Calculated properties

ωB97M-V//ωB97X-D3(BJ) run on the gas-phase dissociation AsMe2(NCO)⁺ → AsMe2 + NCO⁺ (remark: not checked against measurements) finished: D(0 K) = 6.55 eV
ωB97M-V//ωB97X-D3(BJ) run on fragmentation of gaseous AgCl(PH3)⁺ to Ag(PH3)⁺ and a neutral Cl atom (remark: not checked against measurements) finished: D(0 K) = 0.73 eV
ωB97M-V//ωB97X-D3(BJ) run on gas-phase dissociation Ru(Me-amd)⁺ → Ru⁺ + Me-amd, Me-amd: N,N'-dimethylacetamidinato (remark: not checked against measurements; an atom's spin-orbit lowering may be too small) finished: D(0 K) = 4.10 eV
ωB97M-V//ωB97X-D3(BJ) run on gas-phase dissociation Ta(NtBu)F3⁻ → Ta(NtBu)F2 + F⁻ (remark: not checked against measurements) finished: D(0 K) = 3.83 eV
ωB97M-V//ωB97X-D3(BJ) run on the gas-phase dissociation GeCl3(OiPr)⁺ → GeCl3 + OiPr⁺ (rearranged) (remark: not checked against measurements; the ion is at best metastable) finished: D(0 K) = -0.60 eV
ωB97M-V//ωB97X-D3(BJ) run on gas-phase dissociation YCl2(SMe)⁺ → YCl(SMe) + Cl⁺ (remark: not checked against measurements) finished: D(0 K) = 9.77 eV
ωB97M-V//ωB97X-D3(BJ) run on the gas-phase dissociation InH2(tBu)⁻ → InH2⁻ + tBu (remark: not checked against measurements) finished: D(0 K) = 1.42 eV
ωB97M-V//ωB97X-D3(BJ) run on gas-phase dissociation TiMeCl⁻ → TiCl⁻ + CH3 (remark: not checked against measurements; a ground state's spin is unsure) finished: D(0 K) = 2.56 eV
ωB97M-V//ωB97X-D3(BJ) run on gas-phase bond cleavage in TeOCl2⁻ yielding TeCl2 + O⁻ (remark: not checked against measurements) finished: D(0 K) = 4.83 eV
ωB97M-V//ωB97X-D3(BJ) run on CoCl(AsH3) + Cl⁺ dissociation channel of isolated CoCl2(AsH3)⁺ (remark: not checked against measurements; a ground state's spin is unsure) finished: D(0 K) = 7.16 eV
ωB97M-V//ωB97X-D3(BJ) run on fragmentation of gaseous NbFCl3⁺ to NbCl3⁺ and a neutral F atom (remark: not checked against measurements) finished: D(0 K) = 5.63 eV
ωB97M-V//ωB97X-D3(BJ) run on the gas-phase dissociation IrCp(C2H4)⁻ → Ir(C2H4)⁻ + Cp (remark: not checked against measurements; a ground state's spin is unsure; spin-contaminated) finished: D(0 K) = 4.28 eV
ωB97M-V//ωB97X-D3(BJ) run on H⁻ + InH2(OH2) dissociation channel of the weakly bound gas-phase adduct InH3(OH2)⁻ (remark: not checked against measurements) finished: D(0 K) = 2.85 eV
ωB97M-V//ωB97X-D3(BJ) run on the gas-phase dissociation Ta(CF3)Cl4⁻ → Ta(CF3)Cl3⁻ + Cl (remark: not checked against measurements) finished: D(0 K) = 4.21 eV
ωB97M-V//ωB97X-D3(BJ) run on gas-phase bond cleavage in OsF3⁻ yielding OsF2 + F⁻ (remark: not checked against measurements) finished: D(0 K) = 3.09 eV
ωB97M-V//ωB97X-D3(BJ) run on the gas-phase dissociation Et2S2⁻ → CH3CHSSCH2CH3 + H⁻, parent molecule: diethyl disulfide (remark: not checked against measurements) finished: D(0 K) = 3.37 eV
ωB97M-V//ωB97X-D3(BJ) run on gas-phase dissociation Mo(NtBu)2Me⁺ → Mo(NtBu)2⁺ + CH3 (remark: not checked against measurements) finished: D(0 K) = 2.63 eV
ωB97M-V//ωB97X-D3(BJ) run on loss of CH3 from gas-phase AcOH⁺ to form HOCO⁺, parent molecule: acetic acid (remark: not checked against measurements) finished: D(0 K) = 1.61 eV
ωB97M-V//ωB97X-D3(BJ) run on loss of H2O from gas-phase BF(OH2)⁺ to form BF⁺ (remark: not checked against measurements) finished: D(0 K) = 3.05 eV
ωB97M-V//ωB97X-D3(BJ) run on gas-phase dissociation CH2FCH=CH2⁺ → CH2FCHCH + H⁺, parent molecule: 3-fluoropropene (remark: not checked against measurements) finished: D(0 K) = 8.42 eV
ωB97M-V//ωB97X-D3(BJ) run on loss of SH from gas-phase Zn(SH)2⁺ to form Zn(SH)⁺ (remark: not checked against measurements) finished: D(0 K) = 2.05 eV
ωB97M-V//ωB97X-D3(BJ) run on gas-phase dissociation ZnH(OiPr)⁺ → Zn(OiPr)⁺ + H (remark: not checked against measurements) finished: D(0 K) = 2.53 eV
ωB97M-V//ωB97X-D3(BJ) run on Cl⁻ + OH dissociation channel of the weakly bound gas-phase adduct HOCl⁻ (remark: not checked against measurements) finished: D(0 K) = 0.76 eV
ωB97M-V//ωB97X-D3(BJ) run on gas-phase bond cleavage in RhH2F⁻ yielding RhHF + H⁻ (remark: not checked against measurements) finished: D(0 K) = 4.14 eV
ωB97M-V//ωB97X-D3(BJ) run on gas-phase dissociation AlH(OMe)2⁻ → AlH(OMe)⁻ + OCH3 (remark: not checked against measurements; the ion is at best metastable) finished: D(0 K) = 3.63 eV
ωB97M-V//ωB97X-D3(BJ) run on gas-phase dissociation Ru(chd)(CO)3⁺ → Ru(CO)3 + chd⁺, chd: 1,3-cyclohexadiene (remark: not checked against measurements) finished: D(0 K) = 3.35 eV
ωB97M-V//ωB97X-D3(BJ) run on bond cleavage in gaseous Ge(O)H2⁻ yielding Ge(O)H⁻ and a neutral H atom (remark: not checked against measurements) finished: D(0 K) = 1.76 eV
ωB97M-V//ωB97X-D3(BJ) run on the gas-phase dissociation HfBr(NMe2)3⁻ → HfBr(NMe2)2⁻ + NMe2 (remark: not checked against measurements; the ion is at best metastable; a dipole-bound anion wouldn't show in this basis) finished: D(0 K) = 3.40 eV
ωB97M-V//ωB97X-D3(BJ) run on fragmentation of gaseous GeF3Br⁺ to GeF2Br⁺ and a neutral F atom (remark: not checked against measurements) finished: D(0 K) = 2.63 eV
ωB97M-V//ωB97X-D3(BJ) run on the gas-phase dissociation Ir(allyl)(CO)2⁻ → Ir(allyl)(CO)⁻ + CO (remark: not checked against measurements) finished: D(0 K) = 1.84 eV
ωB97M-V//ωB97X-D3(BJ) run on gas-phase bond cleavage in HfH2Cl⁻ yielding HfHCl + H⁻ (remark: not checked against measurements; spin-contaminated) finished: D(0 K) = 3.11 eV
ωB97M-V//ωB97X-D3(BJ) run on the gas-phase dissociation ZrCl3(NCO)⁺ → ZrCl2(NCO) + Cl⁺ (remark: not checked against measurements) finished: D(0 K) = 6.95 eV